First-principles data

Compound, Symmetry, Case, Functional, Remark, ΔE relative to the P3 configuration [meV atom⁻¹]
GeSi3O8, P312, P312 atomic arrangement with 50% mixed pairs, PBE, doubtful: it includes the strain energy of another functional's geometry, 0.079